Computed values

Task: estimate the r2SCAN+rVV10 result for N,N'-diisopropyl-N'',N''-dimethylguanidine adsorbed on bare Cu(111) (coverage 0.67 per nm², intact).
Answer: net Bader charge of the adsorbate 0.08 e and ΔWF on adsorption -1.40 eV

Task: estimate the r2SCAN-D4//ωB97X-D3(BJ) result for the polar dissociation of an isolated SeBr(NH2) molecule to Se(NH2)⁺ and Br⁻ by electron impact (remark: not checked against measurements).
Answer: thermochemical threshold Eth(0 K) 7.45 eV

Q: What does r2SCAN on r2SCAN+rVV10 geometries give for a C atom (in C8H21HfN2O2; bonded to 2 H, N and C; one of 2 alike) of the adsorbed product of the step O-Hf(NEtMe)3* + glycol → O-Hf(NEtMe)2(OCH2CH2OH)* + HNEtMe (earlier: Hf(NEtMe)4 binds at O-H and loses NEtMe as HNEtMe) on hydroxylated α-cristobalite SiO2(101) (single silanols, 4.9 OH/nm²) (coverage 0.61 per nm²) (remark: the product may have lower forms)?
A: The C Bader charge (ground state) is 0.44 e, the net Bader charge of the core-ionized carbon atom, core-hole charge included is -0.71 e and the adsorbate Bader electron gain in the core-hole state (overstates charge transfer) is 0.07.

Q: What does rev-vdW-DF2 give for the γ-TiAl(110) slab with one C-for-Al substitution 5.5 Å from its Al-terminated surface (indices of the four-atom cell, C relaxes off the site)?
A: The z(C) − z(top atoms of clean surface) is -5.51 Å, the distance of C from the ideal lattice position is 2.06 Å, the C–Ti NN distance is 2.03 Å, the C–Al NN distance is 2.05 Å, the QTAIM charge of C is -2.04 e and the maximum atomic displacement d_max in the host is 0.09 Å.

Q: What does r2SCAN+rVV10 give for the reaction SiH3CH3(g) → SiH3* + CH3* (dissociative adsorption; SiH3 goes to the Ge atom and CH3 to the Si atom) at the two atoms of one dimer (bare Si and bare Ge) on otherwise H-terminated Si(001)-(2×1) (2.36 nm² cell)?
A: The ΔE_ZPE of the intrinsic activation barrier (adsorbed state → TS) is 0.00 eV, the zero-point vibrational contribution to the energy of the activated complex, relative to the separated reactants is 0.03 eV, the ZPE correction to the adsorption energy of the unreacted adsorbed state is 0.03 eV and the ΔZPE of reaction (separated reactants → product) is 0.03 eV.

Q: What does HSE06 on r2SCAN+rVV10 geometries give for a self-supporting (101)-cut sheet of orthorhombic HfO2 (polar space group Pmn2_1, No. 31) made up of 5 layers of cations (indexed on a 3.4 × 5.1 × 3.8 Å cell, bare, faces named by its polarization as cut) (remark: not checked against measurements)?
A: The parent bulk phase energy with the monoclinic (P21/c) bulk set to zero is 135.6 meV per cation.

Task: estimate the r2SCAN+rVV10 result for a 3-atom W cluster on Pt(111) (lowest form found, unreacted with the surface) (remark: this method missed its lab check; the program warned about an electronic state).
Answer: cluster binding energy per atom vs. separated adatoms on the surface (positive = bound) 0.31 eV, energy required to detach a single atom from the cluster onto the bare surface as an isolated adatom 1.19 eV, E_form per atom (vs. bulk metal) 1.67 eV and cohesive energy per atom of the adsorbed cluster, including its bonding to the surface, vs. free atoms (positive = bound) 6.68 eV

Task: estimate the HSE06 hybrid DFT result for C_O accompanied by added F near the interface of an a-SiO2 layer on a-InGaZnO4 (model #2) (4.0 Å into the amorphous InGaZnO4 from interface 1) (remark: one site in one model; includes a wider rearrangement of the stack; not checked against measurements).
Answer: binding energy Eb referenced to an isolated F atom, positive for a bound state, with the defect charge unchanged at +1 6.24 eV